Calculated properties

[r2SCAN meta-GGA] scandium vanadium oxide ScVO₄ in P2/c, -0.8% [010] uniaxial strain: distance from Sc to its farthest first-shell neighbor = 2.371 Å, average transverse strain = 0.156 %
[r2SCAN meta-GGA] yttrium scandium indium nitride YSc₂InN₄ in Pmm2, (010) in-plane biaxial strain of -2%: distance from Sc to its farthest first-shell neighbor = 2.364 Å, strain along the (010) plane normal = 1.409 %
[r2SCAN meta-GGA] scandium indium nitride Sc₂InN₃ in Immm, under 5 GPa pressure: distance from Sc to its farthest first-shell neighbor = 2.267 Å, ΔV/V_0 = -2.324 %